First-principles data

[r2SCAN] Ti4FeSi3 [I4/mcm, no. 140]: theoretical density = 4.80 g/cm³, decomposition energy (negative if stable) = 22 meV atom⁻¹, E_coh = 5.40 eV atom⁻¹, total DOS at the Fermi energy = 0.67 per eV per atom
[r2SCAN+U] NiCoF6 [P-1, no. 2]: theoretical density = 4.25 g/cm³, decomposition energy (negative if stable) = 5 meV atom⁻¹
[r2SCAN] CsSn [P42/nmc, no. 137], spin polarisation off: theoretical density = 4.23 g/cm³, E_coh = 2.38 eV atom⁻¹
[r2SCAN] Rb2MnCl4 [I4/mmm, no. 139]: theoretical density = 2.96 g/cm³, decomposition energy (negative if stable) = -5 meV atom⁻¹, E_coh = 3.44 eV atom⁻¹; vs expt.: density = 2.97 g/cm³ (K2NiF4 type, immersion)
[r2SCAN+rVV10] SbNS2Cl6 [Immm, no. 71]: theoretical density = 2.72 g/cm³, decomposition energy (negative if stable) = 72 meV atom⁻¹, E_coh = 2.70 eV atom⁻¹
[r2SCAN+D4] NHCl4 [P-1, no. 2]: theoretical density = 1.93 g/cm³
[PBE] KNi2Te3 [R-3m, no. 166]: theoretical density = 5.21 g/cm³, decomposition energy (negative if stable) = 28 meV atom⁻¹, E_coh = 3.32 eV atom⁻¹
[r2SCAN] LaAu5O8 [I-4, no. 82]: theoretical density = 10.78 g/cm³, decomposition energy (negative if stable) = 36 meV atom⁻¹, E_coh = 3.92 eV atom⁻¹
[r2SCAN+U] Mn2HF3 [P21, no. 4]: theoretical density = 3.72 g/cm³, decomposition energy (negative if stable) = 30 meV atom⁻¹
[r2SCAN+rVV10] RbTi(CO3)2 [R-3m, no. 166]: theoretical density = 3.36 g/cm³, E_coh = 5.92 eV atom⁻¹
[r2SCAN] Cs2CaPdF6 [I4/mmm]: theoretical density = 4.60 g/cm³, decomposition energy (negative if stable) = 50 meV atom⁻¹, E_coh = 4.17 eV atom⁻¹
[r2SCAN] BaIr2 [Fd-3m, no. 227]: theoretical density = 14.19 g/cm³, E_coh = 5.55 eV atom⁻¹, total DOS at the Fermi energy = 0.695 per eV per atom
[PBEsol] Tl3TaSe4 [I-43m]: theoretical density = 7.73 g/cm³
[r2SCAN+U] LiFe4VO8 [C2/m, no. 12]: theoretical density = 4.69 g/cm³, decomposition energy (negative if stable) = 8 meV atom⁻¹
[r2SCAN] La2HfO5 [C2/c, no. 15], spin polarisation off: theoretical density = 7.31 g/cm³, E_coh = 7.30 eV atom⁻¹
[r2SCAN] LuPt2BeSi [P4/nmm, no. 129]: theoretical density = 12.80 g/cm³, E_coh = 5.83 eV atom⁻¹, total DOS at the Fermi energy = 0.364 per eV per atom
[PBE] RbMoN2 [R-3m, no. 166], spin polarisation off: theoretical density = 6.25 g/cm³, E_coh = 4.45 eV atom⁻¹, total DOS at the Fermi energy = 1.01 per eV per atom
[r2SCAN+rVV10] PbSeO3 [P21/m]: theoretical density = 7.14 g/cm³, decomposition energy (negative if stable) = -63 meV atom⁻¹, E_coh = 4.03 eV atom⁻¹; vs expt.: density = 7 g/cm³ (monoclinic, 298 K)
[r2SCAN+rVV10] Na3Ni11Co3O28 [P1], no spin: theoretical density = 4.30 g/cm³, E_coh = 4.55 eV atom⁻¹
[r2SCAN] NpTa2O6 [P4/mmm, no. 123]: theoretical density = 9.32 g/cm³, decomposition energy (negative if stable) = 41 meV atom⁻¹, E_coh = 7.31 eV atom⁻¹, total DOS at the Fermi energy = 0.29 per eV per atom
[r2SCAN+U] KCr2F6 [I-4m2, no. 119]: theoretical density = 3.33 g/cm³, decomposition energy (negative if stable) = 19 meV atom⁻¹
[r2SCAN] perovskite LaLuO3: theoretical density = 8.21 g/cm³, E_coh = 7.14 eV atom⁻¹
[r2SCAN] hexagonal NbSi2: theoretical density = 5.67 g/cm³, E_coh = 5.79 eV atom⁻¹, total DOS at the Fermi energy = 0.34 per eV per atom; vs expt.: density = 5.5 g/cm³ (hexagonal)
[r2SCAN+D4] GdCl2 [R3m, no. 160]: theoretical density = 4.77 g/cm³
[PBE] CaRh2B2 [Fddd, no. 70]: theoretical density = 6.10 g/cm³, E_coh = 5.78 eV atom⁻¹, total DOS at the Fermi energy = 0.18 per eV per atom
[PBE] Ca4Ti3O10 [I4/mmm]: theoretical density = 3.75 g/cm³, decomposition energy (negative if stable) = 47 meV atom⁻¹, E_coh = 6.29 eV atom⁻¹
[r2SCAN] Li2ScPb [Fm-3m, no. 225]: theoretical density = 5.96 g/cm³, decomposition energy (negative if stable) = 134 meV atom⁻¹, E_coh = 2.78 eV atom⁻¹, total DOS at the Fermi energy = 0.39 per eV per atom
[r2SCAN] PbGa2Te4 [I422, no. 97]: theoretical density = 6.25 g/cm³, decomposition energy (negative if stable) = 31 meV atom⁻¹
[r2SCAN] KNbO3 [Amm2]: theoretical density = 4.59 g/cm³, E_coh = 5.94 eV atom⁻¹; vs expt.: density = 4.64 g/cm³ (rhombic)
[r2SCAN] Mg2Ni3Bi [P63/mmc, no. 194]: theoretical density = 7.67 g/cm³, decomposition energy (negative if stable) = 116 meV atom⁻¹, E_coh = 3.35 eV atom⁻¹, total DOS at the Fermi energy = 0.35 per eV per atom
[r2SCAN] MnAsO4·H2O [C2/c]: theoretical density = 3.67 g/cm³, decomposition energy (negative if stable) = -29 meV atom⁻¹, E_coh = 4.25 eV atom⁻¹
[r2SCAN] LaGa(BO3)2 [R-3c]: theoretical density = 4.94 g/cm³, decomposition energy (negative if stable) = 14 meV atom⁻¹, E_coh = 6.45 eV atom⁻¹